DFT results

Li3Lu2Te4 (space group No. 166) by r2SCAN+rVV10 -> crystal density 6.40 g/cm^3, energy relative to competing phases 59 meV/atom, cohesion energy 3.96 eV per atom, electronic density of states at the Fermi level N(EF) 0.30 per eV per atom
beta-BiNbO4, temperature: 300 by Boltzmann equation in r2SCAN -> mean phonon thermal conductivity at 300 K calculated with the r2SCAN functional 1.87 W/m-K, worst-direction phonon thermal conductivity kph at 300 K (Boltzmann transport, r2SCAN) 1.68 W/m-K, anisotropy factor κ_lat(max)/κ_lat(min) at T = 300 K from the BTE with the r2SCAN meta-GGA 1.25, average frequency-normalised phonon broadening at 300 K at the r2SCAN level 4.2 %, wave-like tunneling fraction of the lattice thermal conductivity at 300 K from the Boltzmann transport equation with r2SCAN 32 %
Rb4CdSbCl3 (space group No. 31) by r2SCAN -> conduction-band effective mass 0.28 m0
NaCuP (space group No. 194) by r2SCAN+rVV10 -> crystal density 3.56 g/cm^3, energy relative to competing phases 106 meV/atom, cohesion energy 3.23 eV per atom, electronic density of states at the Fermi level N(EF) 0.52 per eV per atom